Computed values

[Stillinger-Weber (force field)] ordered CdSe0.5Te0.5 in P3m1, no. 156: lowest Γ-point phonon frequency excluding acoustic modes (imaginary reported as negative) = 28.78 cm-1
[PET-OMat-S (machine-learned potential)] PdNi8 in I4/mmm, no. 139: volume per atom = 11 Å³ per atom
[HSE06+D3] Sc2CF2 in R-3m, no. 166, +0.75% biaxial strain in the (0001) plane: calculated energy gap = 2.0 eV
[r²SCAN] ordered W0.625Mo0.375 in P4/mmm, no. 123: DOS within ~0.2 eV of EF = 0.450 states/eV per atom